{"compound": "Pt5AlP", "space_group": "P4/mmm", "system": "(001) surface, another cut", "method": "r2SCAN meta-GGA", "surface formation energy [J/m^2]": 1.51}
{"compound": "Ba₂Ru₃ZnP₄", "space_group": "P4₂/mcm", "system": "(001) slab", "method": "r2SCAN+rVV10", "surface formation energy [J/m^2]": 0.91}
{"compound": "K₄Zr₆SbTe₁₁", "space_group": "Pm", "system": "(001) slab, same facet, different termination", "method": "r2SCAN meta-GGA", "surface formation energy [J/m^2]": 0.43}
{"compound": "SrCuSi", "space_group": "P63/mmc", "system": "(10-13) surface", "method": "r2SCAN meta-GGA", "surface formation energy [J/m^2]": 1.01}
{"compound": "LaMgPd₂", "space_group": "Fm3̄m", "system": "(110) slab", "method": "r2SCAN meta-GGA", "surface formation energy [J/m^2]": 0.69}
{"compound": "Ba₃NiCu", "space_group": "P6̄m2", "system": "(0001) slab", "method": "r2SCAN+rVV10", "surface formation energy [J/m^2]": 0.35}
{"compound": "LaYTe₃", "space_group": "Fddd", "system": "(001) slab", "method": "r2SCAN+rVV10", "surface formation energy [J/m^2]": 0.50}
{"compound": "AcAlN₂", "space_group": "P3₁21", "system": "(101̄0) slab", "method": "r2SCAN+rVV10", "surface formation energy [J/m^2]": 1.94}
{"compound": "LiCe3N3Te2", "space_group": "R3m", "system": "(0001) surface", "method": "r2SCAN+rVV10", "surface formation energy [J/m^2]": 0.38}
{"compound": "LaAuSn", "space_group": "P63mc", "system": "(20-23) surface", "method": "r2SCAN meta-GGA", "surface formation energy [J/m^2]": 1.03}
{"compound": "CsBaRh₄Ge₄", "space_group": "Cmmm", "system": "(010) slab, same facet, different termination", "method": "r2SCAN meta-GGA", "surface formation energy [J/m^2]": 0.70}
{"compound": "SmAlO3", "space_group": "Pnma", "system": "(112) surface", "method": "r2SCAN meta-GGA", "surface formation energy [J/m^2]": 1.63}